Calculated properties

r²SCAN+rVV10 run on H2S adsorbed on graphite(0001), associative (non-dissociative) adsorption at 0.77 nm⁻² finished: shortest nonbonded distance from adsorbate S to surface C = 3.33 Å, largest change in S-H bond length on adsorption = 0.002 Å